First-principles data

Formula & Case & Method & Remark & Initial-state O 1s core-level binding energy shift relative to the O average in the defect-free film [eV] & Initial-state oxygen 1s core-electron binding energy minus that of the same atom without the defect [eV] \\
\hline
a-InGaZnO$_{4}$ cooled at a rate of 3 × 10¹² K/s & O atom (bonded to 2 In and 2 Zn; 2.81 Å from the defect) at an O vacancy holding one H (charge -1; as H on metal; the missing O was bonded to 2 In and 1 Zn; nearest metals In at 1.8 Å, In at 1.8 Å, Zn at 2.0 Å, Ga at 3.0 Å and Ga at 3.4 Å) & r²SCAN & not checked against measurements; a learned potential made the glass; metals trap two of the electrons, and in HSE06 such forms are almost never as stable as charge +1; without the cell's charged background, about 0.2 eV higher per unit of positive charge; with the core hole its sign may differ & 0.57 & 0.22 \\